First-principles data

| compound | case | theory | remark | result |
|---|---|---|---|---|
| hydrogenated amorphous silicon, with 10% H (modelled as H12Si108) | one Xe atom, at one cell's bottleneck, in a ring of 11 Si atoms, centred 2.19 Å from the nearest atom of the undisturbed glass, closest contact Xe to Si 2.90 Å | r²SCAN+rVV10 | not checked against measurements; a learned potential made the glass; bonds of the glass change; a lower path may be missing | Ea for permeation (highest transition state on the easiest route through the glass vs. the free gas) 6.20 eV; migration energy Em (deepest site to the peak of the lowest-barrier path across the glass) 6.22 eV; ZPE correction to the activation energy of permeation 0.02 eV |
| HfAl₂O₅ in the amorphous state | one Ne atom | rev-vdW-DF2 on r²SCAN+rVV10 geometries | not checked against measurements; a learned potential made the glass; in some cells the top is approximate, as no saddle converged, or what the saddle joins is unconfirmed, or the barrier is only a lower bound for its path | gas permeation barrier, taken as the maximum insertion energy along the easiest path through the glass with respect to the free gas (median of 5 supercells) 2.95 eV; diffusion energy barrier ΔE_diff (top of the easiest pathway through the glass, with the lowest-energy site as zero), median value for 5 cells 2.24 eV |
| Si₃₆F₈O₆₈ model of FSG (SiOF) containing 7 atom % F | one Kr atom, at one cell's bottleneck, in a ring of 10 Si and 10 O atoms, centred 1.65 Å from the nearest atom of the undisturbed glass, closest contact Kr to F 2.71 Å | r²SCAN+rVV10 | not checked against measurements; the glass is a bond-switching model | Ea for permeation (highest transition state on the easiest route through the glass vs. the free gas) 1.34 eV; migration energy Em (deepest site to the peak of the lowest-barrier path across the glass) 1.62 eV; ZPE correction to the activation energy of permeation 0.02 eV |
| GeS₂ in the amorphous state | one triplet O2 molecule, at one cell's bottleneck, in a ring of 9 Ge and 9 S atoms, centred 2.48 Å from the nearest atom of the undisturbed glass, closest contact O to S 3.00 Å | PBE0-D3(BJ) on r²SCAN+rVV10 geometries | not checked against measurements; a learned potential made the glass; the search can miss sites where the gas takes an electron or reacts; the top is approximate, as no saddle converged | Ea for permeation (highest transition state on the easiest route through the glass vs. the free gas) 0.20 eV; migration energy Em (deepest site to the peak of the lowest-barrier path across the glass) 0.41 eV |
| amorphous GeSe2 | one H2 molecule, at one cell's bottleneck, centred 2.59 Å from the nearest atom of the undisturbed glass, closest contact H to Se 2.77 Å | PBE0-D3(BJ) on r²SCAN+rVV10 geometries | not checked against measurements; a learned potential made the glass | Ea for permeation (highest transition state on the easiest route through the glass vs. the free gas) 0.22 eV; migration energy Em (deepest site to the peak of the lowest-barrier path across the glass) 0.37 eV |
| amorphous ZrSiO4 | one triplet O2 molecule, at one cell's bottleneck, in a ring of 3 Zr, 2 Si and 5 O atoms, centred 1.95 Å from the nearest atom of the undisturbed glass, closest contact O to O 2.35 Å | PBE0-D3(BJ) on r²SCAN+rVV10 geometries | not checked against measurements; a learned potential made the glass; bonds of the glass change; the search can miss sites where the gas takes an electron or reacts | Ea for permeation (highest transition state on the easiest route through the glass vs. the free gas) 1.91 eV; migration energy Em (deepest site to the peak of the lowest-barrier path across the glass) 1.72 eV |
| La₂Si₂O₇ in the amorphous state | one He atom, at one cell's bottleneck, in a ring of 4 La and 4 O atoms, centred 1.65 Å from the nearest atom of the undisturbed glass, closest contact He to O 2.08 Å | r²SCAN+rVV10 | not checked against measurements; a learned potential made the glass; bonds of the glass change | Ea for permeation (highest transition state on the easiest route through the glass vs. the free gas) 0.91 eV; migration energy Em (deepest site to the peak of the lowest-barrier path across the glass) 0.80 eV; ZPE correction to the activation energy of permeation 0.06 eV |
| GeSe in the amorphous state | one He atom, single-cell bottleneck, center-to-nearest-atom distance 2.15 Å in the pristine glass, closest approach 2.60 Å between He and Se | r²SCAN+rVV10 | not checked against measurements; a learned potential made the glass | Ea for permeation (highest transition state on the easiest route through the glass vs. the free gas) 0.58 eV; migration energy Em (deepest site to the peak of the lowest-barrier path across the glass) 0.59 eV; ZPE correction to the activation energy of permeation 0.05 eV |
| amorphous In2O3 | one He atom, at one cell's bottleneck, in a ring of 3 In and 3 O atoms, centred 1.84 Å from the nearest atom of the undisturbed glass, closest contact He to O 1.99 Å | rev-vdW-DF2 on r²SCAN+rVV10 geometries | not checked against measurements; a learned potential made the glass; bonds of the glass change | Ea for permeation (highest transition state on the easiest route through the glass vs. the free gas) 1.91 eV; migration energy Em (deepest site to the peak of the lowest-barrier path across the glass) 1.37 eV |
| LaAlO₃ in the amorphous state | one Kr atom, at one cell's bottleneck, in a ring of 2 Al, 2 La and 4 O atoms, centred 2.11 Å from the nearest atom of the undisturbed glass, closest contact Kr to O 2.54 Å | r²SCAN on r²SCAN+rVV10 geometries | not checked against measurements; a learned potential made the glass; bonds of the glass change; a lower path may be missing | Ea for permeation (highest transition state on the easiest route through the glass vs. the free gas) 4.95 eV |
| amorphous SiBCN with 8% H (modelled as Si28B24N54C8H10) | one Xe atom, at one cell's bottleneck, centred 1.73 Å from the nearest atom of the undisturbed glass, closest contact Xe to H 2.35 Å | PBE0-D3(BJ) on r²SCAN+rVV10 geometries | not checked against measurements; the glass is a bond-switching model; bonds of the glass change; what the saddle joins is unconfirmed; a structure isn't fully relaxed; the barrier is only a lower bound for its path; one of the path's saddles is unconfirmed, so the barrier may be too low | Ea for permeation (highest transition state on the easiest route through the glass vs. the free gas) 5.49 eV |
| Zr₂Al₂O₇ in the amorphous state | one Ar atom, at one cell's bottleneck, in a ring of 2 Al, 3 Zr and 5 O atoms, centred 1.29 Å from the nearest atom of the undisturbed glass, closest contact Ar to O 2.43 Å | PBE0-D3(BJ) on r²SCAN+rVV10 geometries | not checked against measurements; a learned potential made the glass; bonds of the glass change; a lower path may be missing | Ea for permeation (highest transition state on the easiest route through the glass vs. the free gas) 5.58 eV; migration energy Em (deepest site to the peak of the lowest-barrier path across the glass) 2.91 eV |